Task: estimate the GGA-PBEsol result for PtCoGa (C2/m).
Answer: polycrystalline P-wave velocity 4.673 km/s, transverse sound velocity v_t of the polycrystalline aggregate 2.258 km/s and Debye characteristic temperature from elastic data 320.7 K

Task: estimate the HSE result for Ga4AlInN6 (Cmmm) (-0.8% uniaxial strain along [001]).
Answer: calculated bandgap energy 1.39 eV